Calculated properties

Compound  Space group  System  Functional  Remark  Result
NiMnP2S6  -  freestanding sheet, uniaxial strain εxx = +1%, x ∥ shortest lattice vector  SevenNet-l3i5 (machine-learned potential)  -  energy relative to the unstrained cell 0.421 meV/atom; uniaxial stress, positive in tension 0.454 N/m
In3As2Sb  P1  -  PBEsol+D3  doubtful: it includes the strain energy of another functional's geometry  formation energy -0.14 eV/atom
ordered Zr0.4Hf0.6N  I4/mmm  -  DFT-PBEsol  -  formation energy -1.98 eV/atom
CoMoTi  Ima2  +2.4% isotropic strain within the (100) plane  DFT-PBEsol  -  volume 14.1 Å³/atom